## LaBiO2Se [P21/m], (110) surface, 10.3 Å film
DFT (PBEsol) results
surface energy: 0.6 J m⁻²

## Ta5Nb2Ni6 [R-3m]
hybrid DFT (HSE06) results
density of states N(E) averaged over approximately EF ± 0.4 eV: 0.715 states/eV per atom

## YMoN3 [Pmc21]
DFT (PBEsol) results
remark: without LO-TO splitting
top zone-centre optical mode: 904 cm^-1

## Y3CuAg2Al3 [P-62m]
DFT (PBEsol) results
atomic volume: 20 Å³/atom